Calculated properties

[MACE-MPA-0 (machine-learned potential)] AcCd2BiO6 (R3): bulk modulus = 102 GPa
[DFT (PBEsol)] K2SrCdSb2 (P-4m2): bulk modulus = 21 GPa
[PET-MAD-S 1.6 (machine-learned potential)] Hf2ZrTi3Sn3 (Amm2): bulk modulus = 108 GPa
[SevenNet-0 (machine-learned potential)] Au5Co (Cmmm): bulk modulus = 142 GPa
[r2SCAN meta-GGA] MnTiF6 (Fm-3m): bulk modulus = 83 GPa
[SevenNet-l3i5 (machine-learned potential)] UFe4C4 (I4/m) (remark: doubtful: the cell is unstable against strain in DFT): bulk modulus = 165 GPa
[PET-OMat-S (machine-learned potential)] Na2InAlS4 (I-4), same cell size and shape as Na2InAlSe4: bulk modulus = 17 GPa
[r2SCAN meta-GGA] Ni3Pt4Cu (P4/mmm): bulk modulus = 228 GPa
[PET-MAD-S 1.6 (machine-learned potential)] LaHg2Al (Fm-3m): bulk modulus = 70 GPa
[SevenNet-l3i5 (machine-learned potential)] PdPt3Si8 (Pm-3m): bulk modulus = 157 GPa
[rVV10] Hf2TaPtS8 (P3m1): bulk modulus = 44 GPa
[PET-OMat-S (machine-learned potential)] Co2AlGe (Fm-3m): bulk modulus = 160 GPa
[DFT (PBEsol)] Ga5C3N (P63mc): bulk modulus = 152 GPa
[DFT (PBEsol)] NbWAl10 (P312): bulk modulus = 122 GPa
[MACE-MPA-0+D3(BJ) (machine-learned potential)] Mg2In2S3Te2 (P-3m1): bulk modulus = 34 GPa
[PET-OMAD-S (machine-learned potential)] Ti3Ta2N4 (C2/m), at a pressure of 4 GPa: bulk modulus = 281 GPa
[HSE06 hybrid DFT] Ta2Al3Ti2 (R-3m): bulk modulus = 138 GPa
[PET-OMat-S (machine-learned potential)] FePd2Ni5 (I4/mmm): bulk modulus = 183 GPa
[SevenNet-l3i5+D3(BJ) (machine-learned potential)] Zn4HfGeO8 (C2/m): bulk modulus = 156 GPa
[SevenNet-l3i5 (machine-learned potential)] TaTiCo4Al2 (P4/mmm): bulk modulus = 178 GPa
[DFT (PBEsol)] Fe2Co5Ni (I4/mmm): bulk modulus = 230 GPa
[DFT (PBEsol)] PdIn (Cmcm): bulk modulus = 107 GPa
[MACE-MPA-0 (machine-learned potential)] OsInO4 (P21/c): bulk modulus = 170 GPa
[PET-MAD-S 1.6 (machine-learned potential)] Zr3W3Ir2 (Pmm2): bulk modulus = 190 GPa
[SevenNet-0 (machine-learned potential)] Al2SnSe (I-42d): bulk modulus = 45 GPa
[MACE-MPA-0 (machine-learned potential)] Ti5Co6Ni (Immm): bulk modulus = 170 GPa
[MACE-MPA-0 (machine-learned potential)] BaCa3Se4 (Cmmm): bulk modulus = 44 GPa
[r2SCAN meta-GGA] Hf3Rh (Cmcm): bulk modulus = 135 GPa
[r2SCAN meta-GGA] Co2WSi3 (P-4m2): bulk modulus = 217 GPa
[PET-OMAD-S (machine-learned potential)] Au4Ag2In3 (C2/m): bulk modulus = 92 GPa
[PET-OMat-S (machine-learned potential)] GaAsS4 (I-4): bulk modulus = 16 GPa
[PET-OMAD-S (machine-learned potential)] Sn4Cd3PbSe2Te6 (Pm): bulk modulus = 48 GPa